DFT results

[harmonic transition-state theory on r2SCAN+rVV10//rev-vdW-DF2] MoO2Cl2(ads) → MoOCl2(ads) + O(ads) on Mo(321) at a B precoverage of 16.2 nm⁻², 1.11 nm² cell (remark: the same calculation in rev-vdW-DF2 missed its lab check on clean surfaces' barriers; the search may have missed a lower arrangement of the layer; may be too fast, as any rise to the separated fragments isn't counted): log10 of the reactive sticking probability at 300 °C = 0.0
[harmonic transition-state theory on r2SCAN+rVV10//rev-vdW-DF2] HI* → H* + I* on CH2CHCHCH2-precovered Ru(0001) (2.0 CH2CHCHCH2/nm²), 1.02 nm² cell (remark: the same calculation in rev-vdW-DF2 missed its lab check on clean surfaces' barriers; any barrier to entering the layer is left out): log10(sr) at 300 °C, with sr the reactive sticking coefficient without blocking by the layer = 0.0